DFT results

According to r²SCAN, BiIn₄Sb₃S₈ [R3̄m, No. 166] (remark: doubtful: the cell and its end members may not have kept one structure) has an InBiS₂–InSbS₂ mixing energy (R3̄m endmembers as reference) of -1.095 meV atom⁻¹.